## Fe₄VTi (space group F4̄3m, cubic)
r2SCAN meta-GGA results
net moment: 0.9 μB/atom

## Yb (space group Im3̄m, cubic)
r2SCAN meta-GGA results
wavelength (dip in reflectance): 700 nm
reflectance (dip in reflectance): 59 %

## BiCu₂Rb₄Sb (space group Amm2, orthorhombic)
r2SCAN+rVV10 results
volume: 36 Å³/atom

## Na₄V₂P₃O₁₂ (space group Cc, monoclinic)
HSE06 hybrid DFT results
calculated band gap: 0.1 eV